Compound; Space group; System; Method; Remark; Result
Pd-Au-In compound PdAuIn2; P4/mmm; Mn(Pd) center, 1 in every 8 substituted; hybrid DFT (HSE06); -; "D(E) averaged from about 0.4 eV below to about 0.4 eV above EF 0.247 states/eV per atom; DOS spin polarization near EF -7.66 %; net spin magnetisation per cell 3.844 μB; maximum local spin moment 4.354 μB"
Nb-Ru-Al compound Nb2Ru3Al; P4/mmm; (101) surface, thickness t = 11.7 Å; vdW-DF; doubtful: it includes the strain energy of another functional's geometry; surface energy 2.55 J m-2
La3Ag3In; P-1; -; vdW-DF; doubtful: it includes the strain energy of another functional's geometry; formation energy -0.28 eV atom⁻¹
Ti-Mo-Cu compound Ti5MoCu2; I4/mmm; -; EAM (force field); -; "C44 77.74 GPa; Poisson's ratio (Voigt–Reuss–Hill average) 0.332; longitudinal sound speed in the polycrystalline material 5.462 km s⁻¹; polycrystalline shear wave velocity 2.742 km s⁻¹; Debye temperature from elastic constants 362.9 K"